Calculated properties

Compound	Symmetry	System	Method	Remark	Result
rhombohedral CuAlO₂(011̄2)/CuCrO₂(11̄02) stack	-	-	r2SCAN+rVV10	-	work of separation 2.72 J m⁻²; smallest cross-interface atomic separation 1.88 Å; interface dipole potential 0.119 eV
HfNi₄Be₂Si₂(102)	P4/mmm, no. 123	without spin polarization	r²SCAN	-	vacuum work function 4.45 eV
CaS(100)/CsICl₂(112̄0) stack	-	-	r2SCAN+rVV10	-	work of separation 0.291 J m⁻²; smallest cross-interface atomic separation 3.18 Å; interface dipole potential 0.237 eV
hexagonal Co(101̄0)/MoO₃(100) stack	-	-	r2SCAN+rVV10	this method failed a lab check: work of separation	work of separation 1.47 J m⁻²
Co₂FeAl(110)/LaGaO₃(100) stack	-	-	r2SCAN+rVV10	this method failed a lab check: work of separation	work of separation 1.58 J m⁻²
Mo(111)/cubic ZnS(111)B stack, coincidence cell 3	-	-	r2SCAN+rVV10	this method failed a lab check: work of separation	work of separation 2.28 J m⁻²
CaTe(100)/CuInO₂(011̄2) interface	-	-	r2SCAN+rVV10 with HSE06 band edges	-	Ev(CaTe) - Ev(CuInO₂) 0.681 eV; Ec(CaTe) - Ec(CuInO₂) 1.02 eV
Pb-ended PbTiO₃(100) (tetragonal perovskite type)–Re(0001) interface	-	-	r2SCAN+rVV10	this method failed a lab check: a work of adhesion's change between two substrates	work of separation 1.03 J m⁻²; metal–substrate work of adhesion Wa (not exceeding 2σ_metal) 1.03 J m⁻²; θc 133 °
Y3Pt on amorphous HfO2	-	-	r²SCAN	a learned potential made the glass; this method failed a lab check: effective work function on HfO₂	EWF 3.27 eV
Tm(0001)/Li₂CeN₂(0001) stack	-	-	r2SCAN+rVV10	-	smallest cross-interface atomic separation 2.27 Å; interface dipole potential 2.09 eV
Zr3Re3OsBe2	P4322	-	r²SCAN	-	ΔEf -0.36 eV per atom
YAlO₃(100) (orthorhombic perovskite type)–V(110) interface	-	-	r2SCAN+rVV10	this method failed a lab check: a work of adhesion's change between two substrates	work of separation 2.45 J m⁻²; metal–substrate work of adhesion Wa (not exceeding 2σ_metal) 2.45 J m⁻²; θc 99.4 °
Na7CuTa4Sb4O24	P-4	-	r²SCAN	-	incompressibility 160 GPa
β-(AlₓGa₁₋ₓ)₂O₃ (x = 0.125)–β-Al₁.₂₅In₀.₅Ga₀.₂₅O₃ heterointerface (substrate: β-Al₀.₂₅Ga₁.₇₅O₃(001))	-	-	a dielectric-dependent hybrid + spin-orbit coupling	-	Ec(β-Al₁.₂₅In₀.₅Ga₀.₂₅O₃) - Ec(β-Al₀.₂₅Ga₁.₇₅O₃) 0.213 eV; theoretical bandgap of β-Al₀.₂₅Ga₁.₇₅O₃ 5.30 eV; theoretical bandgap of β-Al₁.₂₅In₀.₅Ga₀.₂₅O₃ 5.60 eV
BaSiF₆(112̄0)/CdZnTe₂(100) [zincblende (110)] stack	-	-	r2SCAN+rVV10	-	work of separation 0.175 J m⁻²; smallest cross-interface atomic separation 3.10 Å; interface dipole potential -0.0152 eV
Fd-3m LaNi2(111) on P63mc BeO(10-10)	-	-	r2SCAN+rVV10 with HSE06 band edges	this method failed a lab check: a barrier's change between two metals on one substrate	Schottky barrier Φn 4.89 eV; Schottky barrier Φp 4.71 eV
hexagonal NbN(101̄0)/NbRuSb(110) stack	-	-	r2SCAN+rVV10	-	smallest cross-interface atomic separation 2.00 Å; interface dipole potential 1.49 eV
Al(100)/BaZnF₄(010) interface	-	-	r2SCAN+rVV10 with HSE06 band edges	this method failed a lab check: a barrier's change between two metals on one substrate	Schottky barrier Φn 0.781 eV; Schottky barrier Φp 6.39 eV
Pt(111)/Pd₄S(110) stack	-	-	r2SCAN+rVV10	-	work of separation 3.52 J m⁻²; smallest cross-interface atomic separation 2.64 Å; work function difference (Pt minus Pd₄S) 1.05 eV
Fm-3m KF(100) on F-43m SiGe(110)	-	-	r2SCAN+rVV10	-	work of separation 0.240 J m⁻²; smallest cross-interface atomic separation 2.07 Å; interface dipole potential -2.33 eV
KTaₓSb₁₋ₓO₃ (x = 0.5)–BiLuO₃ heterointerface (substrate: LaScO₃(001))	-	-	a dielectric-dependent hybrid + spin-orbit coupling	-	Ev(KTa₀.₅Sb₀.₅O₃) - Ev(BiLuO₃) -1.34 eV; theoretical bandgap of KTa₀.₅Sb₀.₅O₃ 4.50 eV; theoretical bandgap of BiLuO₃ 3.56 eV
TmOI(001)/Ba₂ZrO₄(001) stack	-	-	r2SCAN+rVV10	-	work of separation 0.277 J m⁻²; smallest cross-interface atomic separation 3.61 Å; interface dipole potential 0.0378 eV
Ti₅Se₄(100)/cubic ZrO₂(111) interface	-	-	r2SCAN+rVV10 with HSE06 band edges	this method failed a lab check: a barrier's change between two metals on one substrate	Schottky barrier Φn 0.262 eV; Schottky barrier Φp 4.73 eV
Pm-3m HfRu(110) on P42/mnm SnO2(100)	-	-	r2SCAN+rVV10	this method failed a lab check: work of separation	work of separation 4.71 J m⁻²
Hf(101̄1)/Pt₆Si₅(001) stack, coincidence cell 2	-	-	r2SCAN+rVV10	-	work of separation 4.77 J m⁻²; smallest cross-interface atomic separation 2.64 Å; work function difference (Hf minus Pt₆Si₅) -1.11 eV
Sn2Nb2O7	C2/m	-	r²SCAN	-	magnetic moment 0.00 μ_B/atom
Al₀.₁₂₅Ga₀.₈₇₅As₀.₅₆₂₅Sb₀.₄₃₇₅–InₓGa₁₋ₓAs (x = 0.4375) heterointerface (substrate: InP(001))	-	-	HSE06 + spin-orbit coupling	-	Ec(In₀.₄₃₇₅Ga₀.₅₆₂₅As) - Ec(Al₀.₁₂₅Ga₀.₈₇₅As₀.₅₆₂₅Sb₀.₄₃₇₅) -0.490 eV; Ev(Al₀.₁₂₅Ga₀.₈₇₅As₀.₅₆₂₅Sb₀.₄₃₇₅) - Ev(In₀.₄₃₇₅Ga₀.₅₆₂₅As) 0.274 eV; theoretical bandgap of Al₀.₁₂₅Ga₀.₈₇₅As₀.₅₆₂₅Sb₀.₄₃₇₅ 0.843 eV; theoretical bandgap of In₀.₄₃₇₅Ga₀.₅₆₂₅As 0.627 eV
Im-3m W(100) on Fm-3m SrO(100)	-	-	r2SCAN+rVV10	-	smallest cross-interface atomic separation 2.19 Å; interface dipole potential 3.58 eV
Pt(111)/Li₂Te(111) stack	-	-	r2SCAN+rVV10	this method failed a lab check: work of separation	work of separation 1.22 J m⁻²
InAl₃N₄	I4̄2m, no. 121	-	r2SCAN+rVV10	-	magnetic moment 0.00 μ_B/atom
F-43m CdTe(100) on Pnma Ca2Ge(100)	-	-	r2SCAN+rVV10 with HSE06 band edges	-	Ev(CdTe) - Ev(Ca₂Ge) -0.961 eV; Ec(CdTe) - Ec(Ca₂Ge) -0.365 eV
P63mc PbI2(0001) [4H polytype] on Pnnm InS(010)	-	-	r2SCAN+rVV10	-	work of separation 0.205 J m⁻²; smallest cross-interface atomic separation 3.77 Å; interface dipole potential -0.256 eV